First-principles data

| Crystal | Symmetry | Method | Result |
|---|---|---|---|
| tetragonal GeHf₃O₈ | I4̄2m, no. 121 | r²SCAN | Raman shift Δν̃ of the most intense peak 343 cm-1; percentage of the total Raman spectral area in the strongest line 22; scattering efficiency of the most intense Raman band 88 ×10⁻⁹ per cm per sr; Raman scattering efficiency integrated over the whole spectrum 410 ×10⁻⁹ per cm per sr; mean optical dielectric constant 4.52 |
| hexagonal AlC₂Ti₃ | P6₃/mmc, no. 194 | r²SCAN | elastic compliance sum S11 + S12 at 0 K 2.39 1/TPa; compliance coefficient S13 (0 K) -0.52 1/TPa; compliance coefficient S33 (0 K) 3.45 1/TPa |
| conichalcite (AsCaCuHO₅) | - | r²SCAN | highest phonon frequency ω_max 3333 cm-1; highest LO phonon frequency at Γ 3333 cm-1; average phonon frequency ⟨ω⟩ 519 cm-1; ΘD from the first moment of the phonon DOS 995 K; maximum phonon gap 2179 cm-1; zero-point energy (ZPE) 96.5 meV per atom |
| tetragonal MgP₄Si₂Zn | I4̄, no. 82 | r2SCAN+SOC | 900 K intrinsic carrier concentration 3e+15 cm⁻³ |